DFT results

[r2SCAN+rVV10] SiO2(101) surface in the α-cristobalite phase with a silanol number of 4.9 OH/nm² (single silanols), etch step (*O)SnF3 + HCl(g) → *OH + SnClF3(g) (HCl breaking the last Sn-O back bond; once the site has reacted with 2 HF; Sn in place of the reacting Si atom; the site also has a dative bond to *OH), in-plane cell area of 1.63 nm² (remark: this method missed its lab check on barriers; the products lie above the transition state; the saddle covers only part of the step): activation energy E_a with respect to the adsorbed reactant state = 0.71 eV, barrier height relative to the separated reactants = 0.25 eV, overall barrier height (greatest energy of any state above any preceding one, desorption steps included) = 1.24 eV
[r2SCAN+rVV10] otherwise H-covered Si(001)-2×1, reaction SiH2(g) → SiH2* (addition to dangling bonds; the Si atom bridges the two sites) at the two atoms of one dimer (bare Si and bare Si), 2.36 nm² cell (remark: this method missed its lab check on barriers; no saddle was found): activation barrier relative to the start of the reaction pathway = 0.00 eV
[RPBE//r2SCAN+rVV10] H-terminated Si(001)-(2×1) except at the reaction site, reaction SiHCl3(g) → SiHCl2* + Cl* (dissociative adsorption; SiHCl2 goes to the Ge atom and Cl to the Si atom) at neighbouring atoms of two dimers in one row (bare Si and bare Ge), surface supercell of 2.36 nm² (remark: r2SCAN+rVV10 missed its lab check on barriers): energy barrier measured from the adsorbed state = 0.20 eV, transition state energy with respect to the isolated reactants = 0.45 eV, backward reaction barrier = 2.01 eV, overall kinetic barrier (largest cumulative energy climb between any state and a later one) = 0.45 eV
[HSE06-D3(BJ)//r2SCAN+rVV10] amorphous Si3N4 with surface densities of 4.3 NH2 and 4.3 NH per nm², reaction N-H* + TiBr4 → N-TiBr3* + HBr, supercell area of 1.16 nm² (remark: r2SCAN+rVV10 missed its lab check on barriers; includes a surface proton's move; its edge-sharing tetrahedra may be unusually reactive; one patch of a glass that a learned potential made; the saddle may be that of another motion; the slab has a lower form): reaction barrier from the adsorbed state = 1.44 eV